Simulation summary

[HSE06] V3W(PO4)6 (P1, #1): computed minimum vertical gap between the valence and conduction bands = 2.75 eV, computed electronic band gap Eg with SOC included = 2.74 eV
[HSE06] Tl3PaV2Te6 (C2/m): computed minimum vertical gap between the valence and conduction bands = 1.37 eV
[r2SCAN+U] V3O2(BO3) (P21212, #18): computed minimum vertical gap between the valence and conduction bands = 0.32 eV
[HSE06] monoclinic Zn3(BO3)2: computed minimum vertical gap between the valence and conduction bands = 4.98 eV, computed electronic band gap Eg with SOC included = 4.79 eV
[HSE06] RbTl4Br5 (rubidium thallium bromide) (Immm, #71): computed minimum vertical gap between the valence and conduction bands = 3.16 eV, computed electronic band gap Eg with SOC included = 2.89 eV, computed minimum direct band gap with spin-orbit coupling = 2.89 eV
[HSE06] KLi2CuF8 (potassium lithium copper fluoride) (P-1, #2): computed minimum vertical gap between the valence and conduction bands = 1.78 eV
[HSE06] K2Sr3I8 (C2/m): computed minimum vertical gap between the valence and conduction bands = 5.12 eV, computed electronic band gap Eg with SOC included = 4.79 eV, computed minimum direct band gap with spin-orbit coupling = 4.82 eV
[HSE06] Ba2Hf7O16 (barium hafnium oxide) (R-3, #148): computed minimum vertical gap between the valence and conduction bands = 5.93 eV, computed electronic band gap Eg with SOC included = 5.71 eV, computed minimum direct band gap with spin-orbit coupling = 5.92 eV